Crystal, Space group, Functional, Result, observed
MgO, Fm-3m, PBEsol on HSE06 bands+SOC, isotropic average of the electron mobility at T = 300 K 295.0 cm2/V·s, electron mobility = 10 cm²/(V s)
K2SrC2O6, "R-3m, #166", MACE-MPA-0 (machine-learned potential), c44 13.31 GPa; Voigt-Reuss-Hill Poisson ratio ν_VRH 0.287; polycrystalline P-wave velocity 4.890 km s⁻¹; polycrystalline transverse sound velocity 2.674 km s⁻¹; Θ_D (elastic) 354.7 K, -